At the r2SCAN+rVV10 level, a Co atom (bonded to 7 C) of intact adsorbed CoCp(CO)2 on bare anatase TiO2(101) (coverage 0.86 per nm²) shows a minimum bond distance r_min(Co–C) of 1.69 Å, a max. Co-C bond distance of 2.10 Å and a height above the topmost non-hydrogen atom of the adsorbate-free surface of 2.7 Å.
At the r2SCAN+rVV10 level, a Co atom (in C11H10Co2O5; bonded to 4 C and Co, and to O of the surface) of the adsorbed product of the step CCTBA → CO* + C11H10Co2O5* (CCTBA dissociates at its Co-C bond) on bare m-HfO₂(-111) surface (coverage = 0.76/nm2) (remark: the product may have lower forms) shows a minimum bond distance r_min(Co–C) of 1.71 Å, a max. Co-C bond distance of 1.94 Å, a Co–Co bond length of 2.45 Å, a Co–O bond length to the surface of 2.01 Å and a height above the topmost non-hydrogen atom of the adsorbate-free surface of 1.8 Å.